Simulation summary

[DFT-LDA] HfZrC2 in R-3m, -2% biaxial strain in the (0001) plane: electronic density of states near the Fermi level (within about 0.2 eV) = 0.149 states/eV per atom, elastic strain energy = 17.68 meV atom⁻¹, average of the two in-plane principal stresses (tension taken as positive) = -11.55 GPa
[PET-OMat-S (machine-learned potential)] Li4MnCo3O8 in R-3m, (0001) plane strained biaxially by -3%, remaining dimensions unchanged: elastic strain energy = 18.85 meV atom⁻¹, average of the two in-plane principal stresses (tension taken as positive) = -12.77 GPa
[PBE+rVV10L] CrGa4 in Im-3m: V/N = 17.9 Å³ per atom
[r2SCAN+D3(BJ)] GaBP2 in R3m, +1.6% biaxial strain in the (0001) plane, other dimensions held: hole effective mass (harmonic mean over directions) = 0.253 mₑ